When TaNbC$_{2}$ (C2/m) is calculated with PET-OMAD-S (machine-learned potential), the heat of formation is -0.45 eV/atom. We ran DFT (r2SCAN) on In$_{2}$SnP (P6$_{3}$/mmc) and found that its density is 6.411 g/cm³, its average nearest-neighbor distance is 2.830 Å, its lattice constant a is 3.890 Å, its length of lattice vector c is 15.00 Å and its mean distance d$_{avg}$ of the 6 nearest atoms from the P site is 2.723 Å.